Q: What does r2SCAN+rVV10 give for a rearranged form of bare β-Ga2O3(010), after adsorbing 2.9 H per nm² (1.37 nm² cell) (remark: a rebuilt layer, which a real surface needn't reach; from a provisional projection)?
A: The mean ICOHP of the intact back bonds to Ga before the modification (surface O bonded to 1 H of the added atoms) is -5.81 eV and the mean ICOHP of the intact back bonds to Ga after the modification (surface O bonded to 1 H of the added atoms) is -5.40 eV.

Q: What does r2SCAN+rVV10 give for initially bare GaN(10-10), after adsorbing 3.0 HCl per nm² (0.99 nm² cell) (remark: from a provisional projection)?
A: The mean ICOHP of the intact back bonds to Ga before the modification (surface N bonded to 1 H of the added atoms) is -7.05 eV and the mean ICOHP of the intact back bonds to Ga after the modification (surface N bonded to 1 H of the added atoms) is -5.61 eV.